Task: estimate the rev-vdW-DF2//r2SCAN+rVV10 result for the reaction O-[C2H6ClSi]* + MoO2Cl2 → O-MoOCl2(O[C2H6ClSi])* at a full inhibitor layer of dichlorodimethylsilane (bound by SiMe2Cl2 + H* → SiC2H6Cl* + HCl; 2.8 per nm²), less one molecule per cell, on amorphous SiO2 with 4.1 OH/nm² (slab cell with a surface area of 1.45 nm²) (remark: not checked against measurements; an unconfirmed saddle; one patch of a glass that a learned potential made; the slab has a lower form).
Answer: ΔETS (vs. separated reactants) 1.36 eV and Ea from the adsorbed state 1.87 eV